First-principles data

PBE+U linear response gives Sr2CoSbO6 [P-1] (transition: Néel) a θCW (linear response) of -261 K, a spin-wave bandwidth (linear response) of 28 meV and a spin-wave velocity vsw from linear-response theory of 16.3 km/s.
PBE linear response gives Fe2O3 [R-3] (transition: Curie) a θCW (linear response) of -1738 K. When Fe2O3 (hematite, R-3c) is measured, the Curie-Weiss temperature is -2000 K.